We ran r2SCAN meta-GGA on the silver gold germanide Ag5Au4Ge in P4/mmm, #123 and found that its shear modulus is 13.0 GPa, its Young's modulus is 37.5 GPa, its Poisson ratio is 0.45, its density is 13.3 g/cm³, its hydrostatic bulk modulus is 116 GPa and its universal anisotropy index is 2.6. We ran r2SCAN meta-GGA on the sodium calcium lutetium fluoride Na2CaLuF8 in I-4m2, #119 and found that its volume is 12.9 Å³/atom. We ran r2SCAN meta-GGA on MgCoZn12 in C2/m and found that its reflectance (450 nm) is 72 %, its reflectance (550 nm) is 68 %, its reflectance (633 nm) is 67 % and its reflectance (650 nm) is 66 %. We ran r2SCAN meta-GGA on Ba2Ag5Ge3 in P-4m2 and found that its mean Bader basin volume (Ba) is 27.0 Å³, its mean Bader basin volume (Ag) is 23.4 Å³ and its mean Bader basin volume (Ge) is 23.1 Å³. When the Sc-Rh-Zn compound Sc6Rh5Zn in Immm, #71 is calculated with r2SCAN meta-GGA, the bulk modulus is 135 GPa. We ran r2SCAN+U+rVV10 on CuCs4Sb2Cl12 layered double perovskite and found that its mean Bader basin volume (Cs) is 36.7 Å³, its mean Bader basin volume (Cu) is 11.1 Å³, its mean Bader basin volume (Sb) is 17.9 Å³ and its mean Bader basin volume (Cl) is 30.8 Å³. When NaTl2US4 in P2/m is calculated with r2SCAN+rVV10, the energy above hull is 13 meV/atom, the cohesive energy is 4.18 eV/atom, the density is 6.48 g/cm³ and the formation energy with spin-orbit coupling is -1.130 eV/atom. We ran r2SCAN meta-GGA on the platinum gallium boride Pt9Ga3B4 in P-62c, #190 and found that its elastic constant (C11) is 309 GPa, its elastic constant (C12) is 166 GPa, its elastic constant (C13) is 171 GPa, its elastic constant (C33) is 247 GPa and its elastic constant (C44) is 57.0 GPa. We ran r2SCAN+rVV10 on the rubidium lanthanum mercury sulfide RbLaHgS3 in Cmcm, #63 and found that its electrons per atom (filled shells, Rb 4p) is 6.0, its band centre from the valence band top (filled shells, Rb 4p) is -10.01 eV, its electrons per atom (filled shells, La 5d) is 1.8, its electrons per atom (filled shells, La 4f) is 0.2, its band centre from the valence band top (filled shells, La 4f) is -0.78 eV and its electrons per atom (filled shells, Hg 5d) is 9.9. When the Pd-Pt-Ga compound Pd5Pt2Ga3 in C2/m, #12 is calculated with r2SCAN meta-GGA, the plasma frequency is 3.73 eV, the rms Fermi velocity is 5.33 ×10⁵ m/s, the resistivity times mean free path is 20.3 ×10⁻¹⁶ Ω m², the lowest plasma frequency is 2.74 eV, the highest plasma frequency is 4.57 eV and the resistivity times mean free path along best axis is 14.7 ×10⁻¹⁶ Ω m². We ran r2SCAN meta-GGA on Pd2Pt5Sb in Pbam and found that its electrons per atom (filled shells, Sb 5p) is 3.0 and its band centre from the Fermi level (filled shells, Sb 5p) is -5.58 eV. We ran r2SCAN meta-GGA on the Zr-Zn compound ZrZn12 in I4/mmm, #139 and found that its mean Bader basin volume (Zr) is 16.6 Å³ and its mean Bader basin volume (Zn) is 14.4 Å³. We ran r2SCAN meta-GGA on the Ti-Cu compound TiCu9 in C2/m, #12 and found that its energy of formation is -0.02 eV/atom. We ran r2SCAN meta-GGA on the calcium lanthanum ruthenium carbide CaLa2RuC4 in C2/m, #12 and found that its plasma frequency is 2.71 eV, its rms Fermi velocity is 3.58 ×10⁵ m/s, its resistivity times mean free path is 25.2 ×10⁻¹⁶ Ω m², its lowest plasma frequency is 2.00 eV, its highest plasma frequency is 3.34 eV and its resistivity times mean free path along best axis is 16.7 ×10⁻¹⁶ Ω m². When the nickel chromium tin oxide Ni2CrSnO6 in R3, #146 is calculated with r2SCAN+U, the states at the Fermi level is 0.35 per eV per atom. When the La-Au-Zn compound La8Au2Zn in C2/m, #12 is calculated with r2SCAN meta-GGA, the electrons per atom (filled shells, La 5d) is 2.4, the band centre from the Fermi level (filled shells, La 5d) is -1.24 eV, the electrons per atom (filled shells, La 4f) is 0.1, the band centre from the Fermi level (filled shells, La 4f) is -1.02 eV, the electrons per atom (filled shells, Au 5d) is 9.4 and the band centre from the Fermi level (filled shells, Au 5d) is -4.97 eV. When trigonal silver fulminate (AgCNO) in R-3, #148 is calculated with r2SCAN meta-GGA, the electrons per atom (filled shells, N 2p) is 2.7 and the band centre from the valence band top (filled shells, N 2p) is -6.10 eV. We ran r2SCAN meta-GGA on the Ba-Ir-Zn compound BaIr2Zn in R3m, #160 and found that its elastic constant (C11) is 244 GPa, its elastic constant (C12) is 111 GPa, its elastic constant (C13) is 21.3 GPa, its elastic constant (C33) is 119 GPa, its elastic constant (C44) is 10.4 GPa and its elastic constant (C14) is 5.5 GPa. We ran r2SCAN meta-GGA on Ce4NpS10 in I4/m and found that its energy above hull is 46 meV/atom, its cohesive energy is 5.31 eV/atom, its density is 5.30 g/cm³ and its formation energy with spin-orbit coupling is -1.991 eV/atom. We ran r2SCAN+rVV10 on PaBrCl4 in Pnnm and found that its nearest neighbours (Pa–Cl) is 2.49 Å and its nearest neighbours (Pa–Br) is 2.86 Å. When the platinum antimonide Pt7Sb in Fm-3m, #225 is calculated with r2SCAN meta-GGA, the mean Bader basin volume (Pt) is 16.1 Å³ and the mean Bader basin volume (Sb) is 14.4 Å³. We ran r2SCAN shifted to the HSE06 gap on Ti2ON2 in P1, #1 and found that its refractive index at 589 nm (at 42° from b) is 3.28, its refractive index at 589 nm (at 25° from a) is 3.34 and its refractive index at 589 nm (at 36° from c) is 3.38. When NiSbP in P213, #198 is calculated with r2SCAN meta-GGA, the colour CIELAB (L*) is 83, the colour CIELAB (a*) is 1, the colour CIELAB (b*) is 0.00 and the colour CIELAB (C*) is 1. We ran r2SCAN meta-GGA on the Sc-Mg-Ir compound Sc2MgIr in P4/mmm, #123 and found that its permittivity at 633 nm (ε1) is -2.4 and its permittivity at 633 nm (ε2) is 15. We ran r2SCAN meta-GGA on CaLa2Rh4As3 in P-4m2 and found that its shear modulus is 38.4 GPa, its Young's modulus is 103 GPa, its Poisson ratio is 0.34, its density is 8.08 g/cm³, its hydrostatic bulk modulus is 106 GPa and its universal anisotropy index is 1.3. We ran r2SCAN+U+rVV10 shifted to the HSE06 gap on CoClF2 in P-1, #2 and found that its onset of direct absorption at 1 per μm is 3.32 eV, its calculated onset above band gap is 0.02 eV, its onset of direct absorption at 10 per μm is 7.43 eV, its direct absorption at 589 nm is 0.00 per μm and its efficiency of an ideal solar cell 0.5 μm thick by direct absorption is 1.6 %. We ran r2SCAN meta-GGA on MgTaRu2 in P4/mmm and found that its interband ε2 (0.5 eV) is 44, its interband ε2 (0.75 eV) is 20, its interband ε2 (1 eV) is 13, its interband ε2 (1.25 eV) is 9.6, its interband ε2 (1.5 eV) is 8.2 and its interband ε2 (2 eV) is 20. We ran r2SCAN meta-GGA on EuLi2GeSe4 in I-42m, #121 and found that its electrons per atom (filled shells, Se 4p) is 4.7 and its band centre from the valence band top (filled shells, Se 4p) is -3.51 eV. We ran r2SCAN + spin-orbit coupling on the manganese gallium bromide MnGa2Br6 in C2/c, #15 and found that its magnetic anisotropy constant is 0.060 MJ/m³ and its magnetic anisotropy energy is 0.10 meV per magnetic atom. When the Y-Au-Zn compound YAu4Zn in C2/m, #12 is calculated with r2SCAN meta-GGA, the energy of formation is -0.52 eV/atom. When the La-Cu-Sn compound LaCuSn2 in Cmcm, #63 is calculated with r2SCAN meta-GGA, the width of hyperbolic range is 0.00 eV and the mean interband ε2 from 800 to 2500 nm is 38. We ran r2SCAN meta-GGA on the sodium protactinium hafnium sulfide Na4PaHf3S8 in R-3m, #166 and found that its energy of formation is -1.67 eV/atom.